First-principles data

inward diffusion of N at the Si/Ti-terminated C54-TiSi2(131) surface, axes a < b < c, 1.4 N atoms/nm², from its most stable site up to 2.15 Å deep to that 2.15 to 4.3 Å deep; RPBE on rescaled rev-vdW-DF2 geometries (remark: not checked against measurements; not the effective barrier, as the route passes a lower minimum that would trap the atom); saddle-point energy relative to the initial site, ZPE not included: 1.27 eV
F diffusing inward at the Si-terminated hexagonal MoSi2(10-11) surface, 5.6 F/nm² adlayer (4/cell), weakest-bound atom, subsurface ≤ 2.15 Å deep → 2.15–4.3 Å deep, most stable site of each range, rest on the surface; r2SCAN+rVV10 on rescaled rev-vdW-DF2 geometries (remark: not checked against measurements; metastable, as a structure with a displaced host atom lies lower; the saddle leads to a state with a displaced host atom; not the effective barrier, as the route passes a lower minimum that would trap the atom); saddle-point energy relative to the initial site, ZPE not included: 0.47 eV